DFT results

We ran DFT (LDA) on Na3PS4 (P-421c) (at 6 GPa) and found that its relative permittivity εr (electronic contribution, averaged over directions) is 5.127. When HfS3 (No. 11) is calculated with PBE+D3(BJ) (remark: doubtful), the relative permittivity εr (electronic contribution, averaged over directions) is 7.764 and the isotropically averaged refractive index n(λ → ∞) is 2.786. We ran DFT-r2SCAN on CaZnO2 (No. 156) ((11-20) biaxial strain, ε = -3%) and found that its relative permittivity εr (electronic contribution, averaged over directions) is 3.803 and its isotropically averaged refractive index n(λ → ∞) is 1.950. When Na3AuO (No. 221) is calculated with DFT-PBEsol (remark: doubtful), the relative permittivity εr (electronic contribution, averaged over directions) is 6.458 and the isotropically averaged refractive index n(λ → ∞) is 2.541.